Mg3HgZn2Te6 (space group #156) was studied in LDA (remark: doubtful: the cell isn't fully relaxed), where its calculated widest gap near the Fermi level equals 0.717 eV and its calculated gap between filled and empty levels equals 0.717 eV.

The (010) facet of TiCu2 (space group #63) (4.5 Å thick film) was studied in LDA, where its density of states within about 0.4 eV of the Fermi level equals 0.818 states/eV per atom.

Within PBEsol, Te at the S position (Te_S) (site 4 of 6) in a sheet of Sb3AsS6 (1 in every 18 substituted) is found to have an ionization potential of 5.35 eV.

The (010) facet of Zr3MoC2N2 (space group #8) (6.4 Å thick film) was studied in r²SCAN+SOC, where its work function equals 3.09 eV.